DFT results

* monoclinic Co-Zn-Ga compound Co4ZnGa11 [P2/m, monoclinic]: r2SCAN plasma energy 2.18 eV, root-mean-square Fermi velocity 2.78 ×10⁵ m/s, product of electrical resistivity ρ and carrier mean free path λ 31.6 ×10⁻¹⁶ Ω m², lowest Drude plasma frequency 1.66 eV, largest intraband plasma frequency 2.85 eV, electrical resistivity times electron mean free path (ρ·λ) for transport along the best axis 19.3 ×10⁻¹⁶ Ω m²
* tetragonal Y-Pd-Zn-Al compound Y2Pd4ZnAl3 [P-4m2, tetragonal]: r2SCAN plasma energy 5.17 eV, root-mean-square Fermi velocity 5.46 ×10⁵ m/s, product of electrical resistivity ρ and carrier mean free path λ 10.5 ×10⁻¹⁶ Ω m², lowest Drude plasma frequency 4.11 eV, largest intraband plasma frequency 5.62 eV, electrical resistivity times electron mean free path (ρ·λ) for transport along the best axis 8.52 ×10⁻¹⁶ Ω m²
* rhombohedral Mg-Tl-In compound Mg2TlIn [R-3m, rhombohedral]: r2SCAN plasma energy 7.63 eV, root-mean-square Fermi velocity 12.4 ×10⁵ m/s, product of electrical resistivity ρ and carrier mean free path λ 11.1 ×10⁻¹⁶ Ω m², lowest Drude plasma frequency 6.69 eV, largest intraband plasma frequency 8.06 eV, electrical resistivity times electron mean free path (ρ·λ) for transport along the best axis 10.4 ×10⁻¹⁶ Ω m²
* tetragonal W-Mn-Co compound WMnCo2 [P4/mmm, tetragonal]: r2SCAN plasma energy 4.25 eV, root-mean-square Fermi velocity 3.60 ×10⁵ m/s, product of electrical resistivity ρ and carrier mean free path λ 11.1 ×10⁻¹⁶ Ω m², lowest Drude plasma frequency 3.93 eV, largest intraband plasma frequency 4.82 eV, electrical resistivity times electron mean free path (ρ·λ) for transport along the best axis 8.54 ×10⁻¹⁶ Ω m²
* cubic Sr-Pd-In compound SrPd4In [F-43m, cubic]: r2SCAN plasma energy 3.89 eV, root-mean-square Fermi velocity 4.94 ×10⁵ m/s, product of electrical resistivity ρ and carrier mean free path λ 16.6 ×10⁻¹⁶ Ω m²
* hexagonal HfZrCSe [P63mc, hexagonal]: r2SCAN plasma energy 3.06 eV, root-mean-square Fermi velocity 5.98 ×10⁵ m/s, product of electrical resistivity ρ and carrier mean free path λ 34.4 ×10⁻¹⁶ Ω m², lowest Drude plasma frequency 2.54 eV, largest intraband plasma frequency 3.30 eV, electrical resistivity times electron mean free path (ρ·λ) for transport along the best axis 29.0 ×10⁻¹⁶ Ω m²
* orthorhombic Ba-Ca-Zn compound BaCaZn10 [Pmmm, orthorhombic]: r2SCAN plasma energy 4.93 eV, root-mean-square Fermi velocity 7.05 ×10⁵ m/s, product of electrical resistivity ρ and carrier mean free path λ 15.6 ×10⁻¹⁶ Ω m², lowest Drude plasma frequency 3.86 eV, largest intraband plasma frequency 6.10 eV, electrical resistivity times electron mean free path (ρ·λ) for transport along the best axis 11.2 ×10⁻¹⁶ Ω m²
* tetragonal Ba-Au-Zn-Al compound Ba2Au3Zn4Al [P-4m2, tetragonal]: r2SCAN plasma energy 4.03 eV, root-mean-square Fermi velocity 5.33 ×10⁵ m/s, product of electrical resistivity ρ and carrier mean free path λ 18.1 ×10⁻¹⁶ Ω m², lowest Drude plasma frequency 2.75 eV, largest intraband plasma frequency 4.54 eV, electrical resistivity times electron mean free path (ρ·λ) for transport along the best axis 14.4 ×10⁻¹⁶ Ω m²
* monoclinic Ag2Po [P21/c, monoclinic]: r2SCAN plasma energy 0.89 eV, root-mean-square Fermi velocity 3.33 ×10⁵ m/s, product of electrical resistivity ρ and carrier mean free path λ 238 ×10⁻¹⁶ Ω m², lowest Drude plasma frequency 0.79 eV, largest intraband plasma frequency 0.96 eV, electrical resistivity times electron mean free path (ρ·λ) for transport along the best axis 217 ×10⁻¹⁶ Ω m²
* Ba2ZnSn [Fm-3m]: r2SCAN plasma energy 0.42 eV, root-mean-square Fermi velocity 3.47 ×10⁵ m/s
* orthorhombic Sr-Pd-In compound Sr2Pd2In [Fdd2, orthorhombic]: r2SCAN plasma energy 2.17 eV, root-mean-square Fermi velocity 2.73 ×10⁵ m/s, product of electrical resistivity ρ and carrier mean free path λ 34.4 ×10⁻¹⁶ Ω m², lowest Drude plasma frequency 1.64 eV, largest intraband plasma frequency 2.57 eV, electrical resistivity times electron mean free path (ρ·λ) for transport along the best axis 28.6 ×10⁻¹⁶ Ω m²
* orthorhombic Sc4Al3Si (scandium aluminum silicide) [Pmm2, orthorhombic]: r2SCAN plasma energy 3.16 eV, root-mean-square Fermi velocity 3.17 ×10⁵ m/s, product of electrical resistivity ρ and carrier mean free path λ 16.5 ×10⁻¹⁶ Ω m², lowest Drude plasma frequency 2.41 eV, largest intraband plasma frequency 4.11 eV, electrical resistivity times electron mean free path (ρ·λ) for transport along the best axis 10.1 ×10⁻¹⁶ Ω m²
* orthorhombic Cu-Au-In compound Cu4Au3In [Pmma, orthorhombic]: r2SCAN plasma energy 6.96 eV, root-mean-square Fermi velocity 9.85 ×10⁵ m/s, product of electrical resistivity ρ and carrier mean free path λ 10.6 ×10⁻¹⁶ Ω m², lowest Drude plasma frequency 6.56 eV, largest intraband plasma frequency 7.20 eV, electrical resistivity times electron mean free path (ρ·λ) for transport along the best axis 10.1 ×10⁻¹⁶ Ω m²
* tetragonal Hf-Ru-Ir compound Hf2RuIr [P4/mmm, tetragonal]: r2SCAN plasma energy 5.21 eV, root-mean-square Fermi velocity 5.75 ×10⁵ m/s, product of electrical resistivity ρ and carrier mean free path λ 11.1 ×10⁻¹⁶ Ω m², lowest Drude plasma frequency 3.95 eV, largest intraband plasma frequency 5.73 eV, electrical resistivity times electron mean free path (ρ·λ) for transport along the best axis 9.08 ×10⁻¹⁶ Ω m²
* cubic La12Si6Bi [Im-3, cubic]: r2SCAN plasma energy 1.21 eV, root-mean-square Fermi velocity 1.33 ×10⁵ m/s, product of electrical resistivity ρ and carrier mean free path λ 52.2 ×10⁻¹⁶ Ω m², degree of transport spin polarisation -2 %
* tetragonal La2Ru3RhGe4 (lanthanum ruthenium rhodium germanide) [P-4m2, tetragonal]: r2SCAN plasma energy 3.71 eV, root-mean-square Fermi velocity 4.95 ×10⁵ m/s, product of electrical resistivity ρ and carrier mean free path λ 19.4 ×10⁻¹⁶ Ω m², lowest Drude plasma frequency 3.03 eV, largest intraband plasma frequency 4.80 eV, electrical resistivity times electron mean free path (ρ·λ) for transport along the best axis 13.5 ×10⁻¹⁶ Ω m²
* hexagonal Mg3NiAl3Si2 (magnesium nickel aluminum silicide) [P-62m, hexagonal]: r2SCAN plasma energy 4.38 eV, root-mean-square Fermi velocity 8.21 ×10⁵ m/s, product of electrical resistivity ρ and carrier mean free path λ 22.2 ×10⁻¹⁶ Ω m², lowest Drude plasma frequency 3.67 eV, largest intraband plasma frequency 5.54 eV, electrical resistivity times electron mean free path (ρ·λ) for transport along the best axis 15.3 ×10⁻¹⁶ Ω m²
* cubic Ho4Ir7Ge6 (holmium iridium germanide) [Im-3m, cubic]: r2SCAN plasma energy 2.55 eV, root-mean-square Fermi velocity 3.78 ×10⁵ m/s, product of electrical resistivity ρ and carrier mean free path λ 30.7 ×10⁻¹⁶ Ω m²
* tetragonal La-Mg-Rh compound LaMgRh2 [P4/mmm, tetragonal]: r2SCAN plasma energy 4.69 eV, root-mean-square Fermi velocity 7.08 ×10⁵ m/s, product of electrical resistivity ρ and carrier mean free path λ 16.4 ×10⁻¹⁶ Ω m², lowest Drude plasma frequency 3.35 eV, largest intraband plasma frequency 5.23 eV, electrical resistivity times electron mean free path (ρ·λ) for transport along the best axis 13.3 ×10⁻¹⁶ Ω m²
* Mg2Pd5InSi2 [P4/mbm]: r2SCAN plasma energy 4.10 eV, root-mean-square Fermi velocity 5.64 ×10⁵ m/s, product of electrical resistivity ρ and carrier mean free path λ 17.8 ×10⁻¹⁶ Ω m², lowest Drude plasma frequency 3.40 eV, largest intraband plasma frequency 5.21 eV, electrical resistivity times electron mean free path (ρ·λ) for transport along the best axis 12.0 ×10⁻¹⁶ Ω m²
* CaMg4Rh2 [P42/mnm]: r2SCAN plasma energy 4.48 eV, root-mean-square Fermi velocity 6.71 ×10⁵ m/s, product of electrical resistivity ρ and carrier mean free path λ 17.5 ×10⁻¹⁶ Ω m², lowest Drude plasma frequency 4.42 eV, largest intraband plasma frequency 4.50 eV, electrical resistivity times electron mean free path (ρ·λ) for transport along the best axis 17.3 ×10⁻¹⁶ Ω m²
* rhombohedral Hf-Rh-Al compound Hf2RhAl3 [R-3m, rhombohedral]: r2SCAN plasma energy 4.03 eV, root-mean-square Fermi velocity 4.11 ×10⁵ m/s, product of electrical resistivity ρ and carrier mean free path λ 13.4 ×10⁻¹⁶ Ω m², lowest Drude plasma frequency 3.75 eV, largest intraband plasma frequency 4.53 eV, electrical resistivity times electron mean free path (ρ·λ) for transport along the best axis 10.5 ×10⁻¹⁶ Ω m²
* tetragonal Mo5P4 (molybdenum phosphide) [I4/m, tetragonal]: r2SCAN plasma energy 3.57 eV, root-mean-square Fermi velocity 4.64 ×10⁵ m/s, product of electrical resistivity ρ and carrier mean free path λ 18.4 ×10⁻¹⁶ Ω m², lowest Drude plasma frequency 2.43 eV, largest intraband plasma frequency 5.14 eV, electrical resistivity times electron mean free path (ρ·λ) for transport along the best axis 8.83 ×10⁻¹⁶ Ω m²
* tetragonal Ca-Ir-Cu-Sn compound Ca2IrCu3Sn4 [P-4m2, tetragonal]: r2SCAN plasma energy 4.98 eV, root-mean-square Fermi velocity 6.58 ×10⁵ m/s, product of electrical resistivity ρ and carrier mean free path λ 14.0 ×10⁻¹⁶ Ω m², lowest Drude plasma frequency 2.89 eV, largest intraband plasma frequency 5.75 eV, electrical resistivity times electron mean free path (ρ·λ) for transport along the best axis 10.7 ×10⁻¹⁶ Ω m²